Computed values

We ran LDA on cesium tellurate (Cs$_{2}$TeO$_{4}$) (I$\bar{4}$2m) and found that its lowest optical phonon at the zone centre (negative if imaginary) is 26.10 cm⁻¹, its mean electronic relative permittivity is 2.288, its long-wavelength refractive index (mean over directions) is 1.512 and its birefringence (extraordinary less ordinary index) is -0.016.